DFT-r2SCAN run on β-silicon nitride, silicon-site aluminum next to nitrogen-site oxygen, charge 0, on the N site with 3 Si at 1.73 Å (remark: such values missed their lab check) finished: initial-state N 1s binding-energy shift from the perfect crystal (mean over 2 atoms 3.1 Å from the defect's centre) = 0.24 eV, initial-state N 1s binding-energy shift from the perfect crystal (mean over 2 atoms 3.4 Å from the defect's centre) = 0.26 eV, initial-state N 1s binding-energy shift from the perfect crystal (one atom 3.6 Å from the defect's centre) = 0.24 eV